Calculated properties

Compound; Theory; Remark; Result
conversion of adsorbed CH₂C(CH)O and adsorbed oxygen into adsorbed CH₂C(C)O and adsorbed OH on Ru(101̄1); harmonic transition-state theory on rev-vdW-DF2; this method missed its lab check on barriers; "log10 of the site-normalized forward rate constant in s⁻¹ at unit coverages, 200 °C -0.3; log10 of the site-normalized forward rate constant in s⁻¹ at unit coverages, 300 °C 2.0; log10 of the site-normalized forward rate constant in s⁻¹ at unit coverages, 400 °C 3.7; 300 °C reverse rate constant per site at unit coverages, log10(k/s⁻¹) 2.5"
the reaction CH3CH2CH2* → CH3CH2CH* + H* on Mo(110); harmonic transition-state theory on r²SCAN+rVV10//rev-vdW-DF2; the same calculation in rev-vdW-DF2 missed its lab check on barriers; "log10(kf/s⁻¹) at 200 °C 7.7; log10(kf/s⁻¹) at 300 °C 8.7; log10(kf/s⁻¹) at 400 °C 9.3; 300 °C reverse rate constant per site at unit coverages, log10(k/s⁻¹) 3.9"
reaction (Cp)* → cyclo[CCHCHCHCH]* + H* on Si-terminated tetragonal MoSi2(112); harmonic transition-state theory on optB88-vdW//rev-vdW-DF2; "the same calculation in rev-vdW-DF2 missed its lab check on barriers; the surface itself rearranges"; "log10(kf/s⁻¹) at 200 °C -0.5; log10(kf/s⁻¹) at 300 °C 2.1; log10(kf/s⁻¹) at 400 °C 3.9"
the reaction CH3N(CH3)CH2C(CH2)O* → CH3N(CH3)CHC(CH2)O* + H* on Cu(111); harmonic transition-state theory on r²SCAN+rVV10//rev-vdW-DF2; the same calculation in rev-vdW-DF2 missed its lab check on barriers; "log10(kf/s⁻¹) at 200 °C 4.7; log10(kf/s⁻¹) at 300 °C 6.4; log10(kf/s⁻¹) at 400 °C 7.6; 300 °C reverse rate constant per site at unit coverages, log10(k/s⁻¹) 8.4"
reaction Al(CH3CH(CH2)CH3)(Cp)* → Al(CH3CH(CH2)CH3)* + (Cp)* on Al-terminated RuAl(100); harmonic transition-state theory on rev-vdW-DF2; this method missed its lab check on barriers; "log10(kf/s⁻¹) at 200 °C 7.3; log10(kf/s⁻¹) at 300 °C 8.5; log10(kf/s⁻¹) at 400 °C 9.3; 300 °C reverse rate constant per site at unit coverages, log10(k/s⁻¹) 10.0"
the reaction Ni(CH3N(CH2)CH2CH2N(CH3)CH3)* → Ni* + CH3N(CH2)CH2CH2N(CH3)CH3* on Ni/Si-terminated NiSi(111); harmonic transition-state theory on optB88-vdW//rev-vdW-DF2; "the same calculation in rev-vdW-DF2 missed its lab check on barriers; the surface itself rearranges"; "log10(kf/s⁻¹) at 200 °C 3.7; log10(kf/s⁻¹) at 300 °C 5.3; log10(kf/s⁻¹) at 400 °C 6.3"
N(CH₃)₃(a) → CH₃N(CH₂)CH₃(a) + H(a) on the Rh(111) facet; harmonic transition-state theory on r²SCAN+rVV10//rev-vdW-DF2; "the same calculation in rev-vdW-DF2 missed its lab check on barriers; the slab's lower magnetic state isn't used"; "log10(kf/s⁻¹) at 200 °C 6.9; log10(kf/s⁻¹) at 300 °C 8.0; log10(kf/s⁻¹) at 400 °C 8.7; 300 °C reverse rate constant per site at unit coverages, log10(k/s⁻¹) 5.2; log₁₀ of the surface reaction probability per collision from the gas phase at 300 °C 0.0"
reaction Ti(CH3CH(CH3)O)2* + H* → Ti(CH3CH(CH3)O)* + CH3CH(CH3)OH* on Si-terminated C49-TiSi2(021) (axes a < c < b); harmonic transition-state theory on r²SCAN+rVV10//rev-vdW-DF2; "the same calculation in rev-vdW-DF2 missed its lab check on barriers; the surface itself rearranges; only an estimate, as no saddle converged"; "log10 of the site-normalized forward rate constant in s⁻¹ at unit coverages, 200 °C -5.2; log10 of the site-normalized forward rate constant in s⁻¹ at unit coverages, 300 °C -1.7; log10 of the site-normalized forward rate constant in s⁻¹ at unit coverages, 400 °C 0.7"